Calculations on Bi2 In2 S1 Te5 in Pm with SCAN+rVV10 yield an energy of mixing from BiInS3 and BiInTe3 in the R3m structure of 9.201 meV/atom. Calculations on Bi2 In2 S3 Te3 in Pm with SCAN+rVV10 yield an energy of mixing from BiInS3 and BiInTe3 in the R3m structure of 39.19 meV/atom. With r²SCAN+D3(BJ), we obtain for Bi1 In1 S2 Te1 in Pm an energy of mixing from BiInS3 and BiInTe3 in the R3m structure of 46.10 meV/atom.